Simulation summary

r²SCAN+rVV10 run on W(110) (clean), band of the symmetric W-C stretch of C bonded to O, Ru and three W (mixed with the Ru-C stretch of C bonded to O, Ru and three W; one mode per cell) at the reacting site after the step Ru(dmbd)(CO)3 → Ru(dmbd)(CO)2* + CO* (dmbd = 2,3-dimethylbutadiene), 1.1 nm² cell (remark: such values missed their lab check in r2SCAN+rVV10; the product may have lower forms) finished: harmonic vibrational wavenumber ν̃ = 613 cm^-1, harmonic band position after H → D exchange = 611 cm^-1
RPBE at r²SCAN's lattice run on monoclinic ZrO2 (P21/c), C on O's site next to La on Zr's site, charge -1, at a 4-fold site of O, C1 symmetry, local vibrational mode: the only one, an asymmetric Zr-C-Zr stretch (remark: its lab check passed, but had no case like this) finished: ω_harm = 852 cm^-1
DFT (r2SCAN) run on amorphous gallium-zinc oxide (1:1 Ga:Zn), O atom (bonded to 2 Ga and 1 Zn at 1.80 to 1.95 Å), defect-free, quenched sample 4 (remark: such values missed their lab check; a learned potential made the glass; the sign means little, as η is near 1) finished: ¹⁷O C_Q = 4.66 MHz, EFG asymmetry parameter η = 0.93
LAK on r²SCAN geometries run on amorphous gallium-zinc oxide (1:2 Ga:Zn), O atom (bonded to 1 Ga and 3 Zn; 3.88 Å from the defect) at interstitial H (charge -1; as H on metal; nearest metals Zn at 1.7 Å, Zn at 1.8 Å, Zn at 1.9 Å, Zn at 2.6 Å and Zn at 3.3 Å) (remark: such values missed their lab check; a learned potential made the glass; usually not the lowest form at this charge) finished: ¹⁷O C_Q = -2.50 MHz
rev-vdW-DF2 run on SiH₃CH₃ adsorbed on (111)-oriented NiSi with Ni/Si termination after predeposition of 2.6 Si atoms/nm², 1.16 nm² cell finished: C–H bond length in the adsorbate = 1.10 Å, C–Si bond length in the adsorbate = 1.88 Å, maximum Si-H bond length within the adsorbate = 1.50 Å
r²SCAN on HSE06 geometries run on hexagonal gallium nitride, complex of cadmium substituting for gallium and cadmium substituting for gallium, charge +1, spin 3/2, about C1 symmetry, nucleus: N with 2 Ga at 1.90 to 1.91 Å and 2 Cd at 2.14 to 2.17 Å, with the most spin finished: C_Q(¹⁴N) = 1.97 MHz, Voronoi atomic spin population ρ = 0.518 electrons
r²SCAN with HSE06 band edges run on bixbyite dysprosium oxide, magnesium substituting for dysprosium, on the 8a site with 6 O neighbours at a mean 2.28 Å, in the growth that favours it most, with chemical potentials relative to the elements of -4.85 eV for Mg and -7.83 eV for Dy (remark: the guest's 4f shell is frozen; not checked against measurements) finished: E_f(q = +3, E_F = E_VBM) = 1.01 eV, formation energy with the Fermi level at midgap = 0.86 eV
HSE06 on r²SCAN+rVV10 geometries run on non-polar orthorhombic (Pbcn) HfO2 with Se on 3.12% of the anion sites, stress-free, Hf32O62Se2 cell (remark: not checked against measurements) finished: ΔE vs. Pca2_1 = -53.3 meV per formula unit
PBE0-D3(BJ)/SMD//B3LYP-D4 with no outer waters run on aqueous conversion of [Fe(C7H4O3)(H2O)4]⁺ (octahedral, sextet, ligand bound by 1 carboxyl O and 1 phenolic O) to [Fe(C7H5O3)(OH)(H2O)3]⁺ (octahedral, sextet, ligand bound by 2 carboxyl O, protonated at phenolic O), balanced by liquid water; ligand, in any protonation state: salicylate (remark: not checked against measurements) finished: change in standard Gibbs free energy at 25 °C = 18.6 kJ mol⁻¹
DFT-PBEsol run on Ta (Im-3m), randomly placed Sn atoms on Ta sites, 3.0 per 100 lattice sites finished: atomic RMSD from ideal lattice sites = 0.05 Å, largest principal strain against the perfect crystal at equal volume, in any cell, uncertain by up to 2 points = 0.2 %
HSE06 on r²SCAN geometries run on amorphous gallium-zinc oxide (5:1 Ga:Zn), Ga atom (bonded to 5 O; to 4 O without the defect; 3.10 Å from the defect) at an O vacancy with one H 2.9 Å away (charge -1; as H on metal; the missing O was bonded to 3 Ga; the metals nearest to the vacant site are Ga at 1.6 Å, Ga at 1.6 Å, Ga at 2.1 Å, Ga at 3.4 Å and Ga at 3.4 Å) (remark: such values missed their lab check; a learned potential made the glass; metals trap two of the electrons) finished: ⁷¹Ga quadrupolar coupling constant C_Q = -13.6 MHz
DFT-PBEsol run on low-cristobalite SiO₂(101) (single-silanol coverage: 4.9 nm⁻²), band of the antisymmetric Hf-Cl stretch of Cl bonded to Hf (one mode per cell) at the reacting site before the step O-HfCl3* + iPrOH → O-HfCl2(OiPr)* + HCl (earlier: HfCl4 binds at O-H and loses Cl as HCl), 1.6 nm² cell (remark: not checked against measurements; less sure, as it couples to atoms that were held; rough, from few k-points) finished: IR intensity per cell summed over both in-plane directions = 140 km/mol
r²SCAN ΔSCF on HSE06 geometries run on a-SiO₂-coated a-InGaZnO₄, In atom (bonded to 5 O at 1.98 to 2.42 Å; 4.8 Å from the defect's centre; 0.6 Å into the amorphous SiO2 from the interface) at an O vacancy with added S (charge +6; 2.8 Å into the amorphous InGaZnO4 from the interface) in a stack (remark: atoms' shifts narrowly missed their lab check; one small model of the interface; includes a wider rearrangement of the stack; an unsure alignment; atoms move off their sites; the passivant doesn't stay bonded at the defect; includes this model's interface dipole) finished: core-level shift (CLS) of In 3d from its mean binding energy inside the pristine (defect-free) amorphous InGaZnO₄ = 1.29 eV
ωB97M-V//ωB97X-D3(BJ) run on the gas-phase reaction Hf(CH3)2Cp2 + SiCl(OSiH3)3 → Hf(CH3)2CpCl + Si(OSiH3)3(cyclo[CHCHCHCHCH]), second reactant: a molecular model of a chloride; surface modeled: silica (remark: not checked against measurements) finished: 298 K enthalpy of the transition structure for elementary step 1 of 2 on the singlet PES relative to infinitely separated reactants = 143.4 kJ mol⁻¹
DFT (r2SCAN) run on rutile tin dioxide, palladium substituting for tin, net spin 0 μB at charge 0 and 1 μB at charge -1 (remark: one charge would lose its carrier to a band; from an extrapolated curve; such barriers missed their lab check, and real ones can be far lower) finished: electron capture barrier from Marcus theory (initial charge state 0) = 0.46 eV, non-radiative hole-capture barrier by Marcus theory, starting from charge state -1 = 0.42 eV
DLPNO-CCSD(T)/CBS//B3LYP-D4 plus ωB97M-V/SMD solvation run on cleavage of SiH(NH₂)₂-H at its Si-H bond by the OH⁻ anion in water, a cluster model of hydrogen-rich nitride or polysilazane, 3 further explicit waters, etchant at 1 mol/L, associative path (remark: this method missed its lab check) finished: product-complex free energy at 25 °C, referenced to the free reactants = -74.3 kJ mol⁻¹